DFT results

1. In-Ga-O in the amorphous phase (In:Ga at. ratio 3:1), O atom (bonded to 2 In and 1 Ga; to 3 In and 1 Ga without the defect; 3.21 Å from the defect) at an O vacancy (charge +2; the missing O was bonded to 4 In; nearest metals In at 2.2 Å, In at 2.4 Å, In at 2.7 Å, In at 2.7 Å and In at 3.3 Å): r²SCAN (remark: not checked against measurements; a learned potential made the glass; includes a lasting rearrangement of the glass; without the cell's charged background, about 0.2 eV higher per unit of positive charge; with the core hole its sign may differ) initial-state O 1s binding-energy shift (relative to its element's mean in the defect-free film) -0.29 eV, initial-state O 1s binding-energy shift (relative to the same atom without the defect) -0.06 eV
2. uncovered (110) surface of GeO$_{2}$ with the rutile structure, ordered monolayer of the sulfonic acid C8H18O3S (R-SO3H → RSO3* + H*, R = octyl, H* on a surface anion), 4.2 × 10¹⁴ molecules/cm², 3 per cell: rev-vdW-DF2 (remark: not checked against measurements; sensitive to the slab's thickness; not every molecule is bonded to the surface) reaction energy per molecule (from the uncoated surface and the gas, negative if favourable) -2.38 eV, reaction energy per area (from the uncoated surface and the gas, negative if favourable) -10.0 eV/nm²
3. reaction Al(C2H5)2(hfac)* → Al(C2H5)(hfac)* + C2H5* on Al/Cu-terminated θ-CuAl2(101), hfac: hexafluoroacetylacetonate: r²SCAN+rVV10//rev-vdW-DF2 (remark: this method puts whole depositions too far uphill) reaction energy (each species adsorbed separately) -0.52 eV
4. CHCCHCHCHC* fragmentation step giving CCHCHCHC* + CH* on an Pt(111) slab: rev-vdW-DF2 (remark: not checked against measurements) reaction energy (each species adsorbed separately) -0.51 eV
5. O-atom transfer Pt(PF$_{3}$)$_{3}$(g) + N$_{2}$O(g) → PtO(PF$_{3}$)$_{3}$(g) + N$_{2}$(g): transition-state theory with Eckart tunneling on PW6B95-D3(BJ)//ωB97X-D3(BJ) (remark: the same calculation in ωB97M-V missed its lab check on rates; needs a change of spin, so may be far slower; a path in another spin may be far faster; strong spin-orbit coupling is left out; a far lower saddle may exist) log10 of the rate constant in cm³ molecule⁻¹ s⁻¹ (100 °C, triplet path, high-pressure limit) -50.5, log10 of the rate constant in cm³ molecule⁻¹ s⁻¹ (200 °C, triplet path, high-pressure limit) -42.5, log10 of the rate constant in cm³ molecule⁻¹ s⁻¹ (300 °C, triplet path, high-pressure limit) -37.3, log10 of the rate constant in cm³ molecule⁻¹ s⁻¹ (400 °C, triplet path, high-pressure limit) -33.6
6. HfB2 in P6/mmm, Fe on Hf's site: r²SCAN Bader charge of Fe 0.89 e, magnetic moment of Fe 3.19 μB, relaxation volume -3.3 Å³, shortest Fe-B distance 2.49 Å, shortest Fe-Hf distance 3.11 Å
7. S_O near the amorphous HfO$_{2}$/MoS$_{2}$ monolayer heterointerface, z = 1.4 Å into a-HfO$_{2}$ (z = 0 at interface 2), bonding neighbors: 4 Hf: r²SCAN+rVV10 (remark: one site in one model; a metastable level in HSE06; includes a wider rearrangement of the stack; not converged with the cell's size; the same calculation in HSE06 missed its lab check) transition level above valence band of monolayer MoS2 (+2/+1) 1.44 eV
8. clean monoclinic HfO$_{2}$(-111) slab, Si atom (bonded to O and 3 C) of intact adsorbed SiMe3(OMe), adsorbed at an areal density of 0.76/nm²: PBEsol ΔSCF on r²SCAN+rVV10 geometries (remark: its lab check passed, but had no case like this) core-level Si 2p3/2 binding energy (from the vacuum level of the adsorbate-free surface, calibrated to one measured line) 106.74 eV
9. cubic Y2O3 in Ia-3, Al on Y's site next to Si on Y's site, charge +1, C1 symmetry: r²SCAN mean distance from Si to 4 O neighbours (for the defect's Si) 1.680 Å, mean distance from Al to 2 O neighbours (for the defect's Al) 1.847 Å, net spin moment 0 μB
10. amorphous In-Ga oxide (In:Ga = 1:1), Ga atom (bonded to 4 O; 2.94 Å from the defect) at an O vacancy holding one H (charge +1; as H on metal; the missing O was bonded to 3 Ga; nearest metals Ga at 1.7 Å, Ga at 2.0 Å, Ga at 2.3 Å, Ga at 3.3 Å and In at 3.5 Å): HSE06 on r²SCAN geometries (remark: such values missed their lab check; a learned potential made the glass; the sign means little, as η is near 1) quadrupole coupling C_Q of ⁷¹Ga -14.3 MHz
11. isolated Co adatom on Ta(110) under 1.5% biaxial tensile strain: GGA-PBEsol (remark: not checked against measurements; functionals disagree on its spin) hopping diffusion barrier in the easiest direction 0.607 eV
12. In-Ga-O in the amorphous phase (In:Ga at. ratio 2:1), O atom (bonded to 1 In and 3 Ga; to 1 In and 2 Ga without the defect; 2.85 Å from the defect) at interstitial H (charge -1; as H on metal; nearest metals Ga at 1.5 Å, In at 2.5 Å, Ga at 2.6 Å, Ga at 3.1 Å and In at 3.4 Å): r²SCAN (remark: not checked against measurements; a learned potential made the glass; usually not the lowest form at this charge; includes a lasting rearrangement of the glass; without the cell's charged background, about 0.2 eV higher per unit of positive charge; with the core hole its sign may differ) initial-state O 1s binding-energy shift (relative to its element's mean in the defect-free film) 0.52 eV, initial-state O 1s binding-energy shift (relative to the same atom without the defect) 0.09 eV
13. In-Ga-Zn oxide (amorphous, 3:1:1 metal atomic ratio), Zn atom (bonded to 4 O; 3.73 Å from the defect) at an O vacancy holding one H (charge +1; as H on metal; the missing O was bonded to 1 In and 2 Ga; nearest metals Ga at 1.9 Å, Ga at 2.2 Å, In at 2.8 Å, In at 3.4 Å and In at 3.5 Å): HSE06 on r²SCAN geometries (remark: such values missed their lab check; a learned potential made the glass; the sign means little, as η is near 1) quadrupole coupling C_Q of ⁶⁷Zn -20.1 MHz
14. O interstitial in amorphous In-Ga-Zn-O (In:Ga:Zn = 2:1:1), site whose q = 0 relaxed structure is a peroxide, cation distances 2.05 Å (Ga), 2.49 Å (In) and 2.60 Å (In) for one O, 2.15 and 2.21 Å (both In) for the other, n-type limit with E$_{F}$ at the CBM, ½O$_{2}$ reservoir: HISS (remark: a learned potential made the glass; not checked against measurements, and a related check on crystals missed; a single hole may be bound too weakly; one site in one model; a lower form of another sort isn't counted) formation energy (charge -1) 0.53 eV
15. one Ti adatom at the A step of Re(0001), the step with a square microfacet: r²SCAN+rVV10 energy at the step's foot relative to the terrace -1.015 eV
16. clean, dimerized Si$_{0.5}$Ge$_{0.5}$(100) with p(2x2) dimer buckling, surface Si atom (bonded to Si and 2 Ge, and to F of the adsorbate; 0.4 Å below the adsorbate-free surface's top heavy atom) beside reacted SF6 (split into F3S (on Ge), F (on Ge) and 2 × F (on Si)), adsorbed at an areal density of 0.82/nm²: PBEsol ΔSCF on r²SCAN+rVV10 geometries (remark: its lab check passed, but had no case like this; one random arrangement of the alloy; other products may be lower) core-level Si 2p3/2 binding energy (from the vacuum level of the adsorbate-free surface, calibrated to one measured line) 105.34 eV, core-level Si 2p3/2 binding-energy shift (relative to the substrate's own line) 1.05 eV
17. amorphous In-Ga-Zn oxide (In:Ga:Zn = 4:1:1), Zn atom (bonded to 5 O; 2.55 Å from the defect) at interstitial H (charge +1; as a hydroxyl; nearest metals In at 2.5 Å, Zn at 2.5 Å, In at 2.6 Å, In at 2.8 Å and In at 3.0 Å): LAK on r²SCAN geometries (remark: such values missed their lab check; a learned potential made the glass; the sign means little, as η is near 1) quadrupole coupling C_Q of ⁶⁷Zn 17.2 MHz
18. a single W adatom on Cu(111) with Mg in a quarter of its top layer: RPBE (remark: not checked against measurements; functionals disagree on its spin; the added element's arrangement is assumed) hopping diffusion barrier in the easiest direction 0.774 eV, barrier for exchange with a surface atom 0.516 eV
19. In-Ga-Zn oxide (amorphous, 2:1:3 metal atomic ratio), O atom (bonded to 1 In and 2 Ga; 3.71 Å from the defect) at an O vacancy holding one H (charge +1; as H on metal; the missing O was bonded to 2 In and 1 Ga; nearest metals In at 2.1 Å, In at 2.3 Å, Ga at 2.7 Å, Zn at 3.0 Å and Ga at 3.2 Å): LAK on r²SCAN geometries (remark: such values missed their lab check; a learned potential made the glass; includes a lasting rearrangement of the glass) quadrupole coupling C_Q of ¹⁷O 4.59 MHz
20. cubic Sc2O3 in Ia-3, Al on Sc's site next to F on O's site, charge +1, C1 symmetry: HSE06 at r²SCAN's lattice bond length Al-O (the shortest at the defect) 1.846 Å, mean distance from F to 2 Sc neighbours (for the defect's F) 2.186 Å
21. β-phase Si$_{3}$N$_{4}$(0001) at coverages of 6.0 NH$_{2}$ nm⁻² and 6.0 NH nm⁻², reaction Al-N-H* + TiCl4 → Al-N-TiCl3* + HCl (next cycle's ligand exchange; following N-H* + AlMe3 → N-AlMe2* + CH4 and then N-AlMe2* + NH3 → N-AlMe(NH2)* + CH4 and then N-AlMe(NH2)* + NH3 → N-Al(NH2)2* + CH4; the grafted Al is bonded to one N and two NH2 of the surface), simulation box cross-sectional area: 1.50 nm2: transition-state theory on HSE06-D3(BJ)//r²SCAN+rVV10 (remark: r2SCAN+rVV10 missed its lab check on barriers; the products lie above the transition state) log10 of the rate constant of crossing the barrier in s⁻¹ (from the adsorbed state, 100 °C) -2.0, log10 of the rate constant of crossing the barrier in s⁻¹ (from the adsorbed state, 200 °C) 1.1, log10 of the rate constant of crossing the barrier in s⁻¹ (from the adsorbed state, 300 °C) 3.2, log10 of the rate constant of crossing the barrier in s⁻¹ (from the adsorbed state, 400 °C) 4.6
22. AlH(CH$_{3}$)$_{2}$ on Al-terminated NiAl(100): optB88-vdW//rev-vdW-DF2 (remark: the same calculation in rev-vdW-DF2 missed its lab check; some starts fell apart, so it may be short-lived) adsorption energy (negative if bound) -2.15 eV, formation energy (against Al(s), CH4(g) and H2(g)) -0.54 eV
23. amorphous In-Ga oxide (In:Ga = 1:5), In atom (with a share of the trapped electrons; neighbours O at 2.15, 2.20, 2.33 and 2.34 Å; nearest metal Ga at 2.62 Å; 2.82 Å from the defect) at interstitial H (charge -1; as a hydroxyl; nearest metals Ga at 2.3 Å, Ga at 2.7 Å, Ga at 2.7 Å, Ga at 2.7 Å and In at 2.8 Å): r²SCAN (remark: not checked against measurements; a learned potential made the glass; metals trap two of the electrons, and in HSE06 such forms are almost never as stable as charge +1; includes a lasting rearrangement of the glass; without the cell's charged background, about 0.2 eV higher per unit of positive charge; with the core hole its sign may differ) initial-state In 1s binding-energy shift (relative to its element's mean in the defect-free film) 0.25 eV, initial-state In 1s binding-energy shift (relative to the same atom without the defect) -0.31 eV
24. hexagonal WC in P-6m2, bound Ar–vacancy pair, with the vacancy on the W site,, Ar adjacent to 6 C and 7 W: PBEsol on rescaled r²SCAN geometries (remark: not checked against measurements; the small cell strains the interstitial, raising its energy) binding energy of interstitial Ar to the vacancy (positive if they attract, without zero-point energy) 8.77 eV, binding energy of interstitial Ar to the vacancy (positive if they attract, with zero-point energy from r2SCAN) 8.79 eV